Simulation summary

At the LAK ΔSCF on r²SCAN geometries level, a Zn atom (neighbours O at 1.98, 2.03, 2.04 and 2.14 Å; H at 1.71 Å; nearest metal Ga at 2.84 Å; 1.71 Å from the defect) at interstitial H (charge -1; as H on metal; nearest metals Zn at 1.7 Å, Ga at 1.8 Å, Zn at 2.7 Å, Ga at 2.9 Å and Zn at 3.0 Å) in InGaZnO$_4$ in the amorphous phase (remark: not checked against measurements; a learned potential made the glass; usually not the lowest form at this charge; without the cell's charged background, about 0.2 eV higher per unit of positive charge) shows a core-level Zn 2p binding-energy shift (relative to its element's mean in the defect-free film) of -0.15 eV.